Computed values

Formula  Space group  Case  Method  Remark  Result
clean Co(0001)  -  bis(ethylcyclopentadienyl)ruthenium adsorbed on a full inhibitor layer of butanethiol (bound by BuSH → C4H9S* + ½ H2; 6.1 per nm²), less one molecule per cell,, 1.47 nm² cell, gas at 10 Pa  transition-state theory on r²SCAN+rVV10  not checked against measurements; with estimated vibrations  log10(equilibrium coverage) of the molecularly adsorbed species at 250 °C, as a fraction of sites and with reactions neglected -9.6
amorphous Ga-Zn-O with Ga:Zn = 1:5  -  O atom (bonded to 4 Zn; 3.13 Å from the defect) at an O vacancy holding two H (charge 0; as two H on metals; the missing O was bonded to 4 Zn; nearest metals Zn at 1.7 Å, Zn at 1.8 Å, Zn at 2.8 Å, Zn at 2.9 Å and Zn at 3.7 Å)  r2SCAN meta-GGA  such values missed their lab check; a learned potential made the glass  ¹⁷O quadrupole coupling constant (C_Q) 1.83 MHz; asymmetry ηQ of the quadrupole coupling tensor 0.29
hydroxylated monoclinic HfO2(-111), with 2.3 terminal OH and 2.3 bridging OH per nm²  -  reaction OH* + aniline → NHPh* + H2O, 1.31 nm² cell  r²SCAN+rVV10  not checked against measurements  ΔE_rxn (separated reactants → adsorbed products) -1.00 eV; reaction energy from the separated reactants to the separated products 0.19 eV; ΔE_des (gaseous product) 1.19 eV
intermediate in the aqueous oxidation of the Si-Si bond of SiH2(SiH3)-SiH3 (a cluster model of silicon) by H2O2 with NH3  -  3 further explicit waters, etchant at 1 mol/L, its parts already together, multistep oxidation; at this point: adduct  B3LYP-D4/C-PCM  -  silicon–silicon separation along the bond to the leaving group 2.346 angstrom; new Si–O bond length 1.995 angstrom; ∠(new ligand–central atom–leaving group) 92 °
amorphous SiO2 with 4.1 OH per nm²  -  N atom (in a molecule with no bond to the surface; bonded to 2 C and Si; accepting an H bond from O) of intact adsorbed SiMe3(NEt2), coverage 0.69 per nm²  PBEsol ΔSCF on r²SCAN+rVV10 geometries  its lab check passed, but had no case like this; one small patch, and a learned potential made the glass; the surface is metastable, as it has a lower form; at best metastable, as a reacted form is lower  binding energy Eb of the nitrogen 1s level with respect to the vacuum level of the surface without adsorbates (calibrated to one measured line) 404.44 eV
(2×2)-O_fcc/Ir(111) at θ_O = 0.25  -  Si atom (bonded to H and 3 C) of intact adsorbed SiHMe3, coverage 0.98 per nm²  r²SCAN on r²SCAN+rVV10 geometries  at best metastable, as a reacted form is lower  ground-state Bader charge of Si 2.71 e; Bader charge of Si with the core hole (hole charge included) 1.65 e; Bader electron gain ΔN of the adsorbate in response to core ionization (overestimates the transferred charge) 0.55
HfO2, tetragonal, S.G. P42/nmc, 6.25% of cation sites occupied by Si  -  clamped to the polar phase's (111) plane at -3% biaxial strain, in its own lowest orientation, one quasi-random Hf30Si2O64 cell  r²SCAN+rVV10  not checked against measurements; the tetragonal cell is distorted, and is tetragonal only on average  shortest lattice parameter of the pseudocubic cell 5.025 angstrom; intermediate pseudocubic lattice parameter 5.080 angstrom; longest edge of the pseudocubic cell 5.212 angstrom
ZnInGaO4  R3m, No. 160  indium-site niobium, ordered model, charge +2, no free-carrier scattering, 1e20 defects/cm³, averaged over directions  r²SCAN + T-matrix and Boltzmann transport  this method missed its lab check on dopants that give free carriers; the defect's scattering is probably a little low; the change in the bonds probably reaches beyond the atoms calculated; the real, disordered material conducts heat much less well  LTC at 300 K with the defect modelled solely by changes in interatomic force constants 20.1 W/(m K)